First-principles data

When the band of the antisymmetric In-C stretch of CH3 bonded to In (one mode per cell) at the reacting site after the step Hf-O-H* + InMe3 → Hf-O-InMe2* + CH4 (earlier: HfCl4 binds at O-H and loses Cl as HCl, then H2O replaces the grafted group's Cl with OH, releasing HCl (three times)) on hydroxylated (101) face of α-cristobalite SiO₂ with 4.9 OH nm⁻² present as single silanols (1.6 nm² surface cell) is calculated with r2SCAN+rVV10 (remark: the product may have lower forms), the mean length of the stretching bonds is 2.139 Å and the Cartesian force constant between the bond's two atoms (along the bond) is 10.4 eV/Å².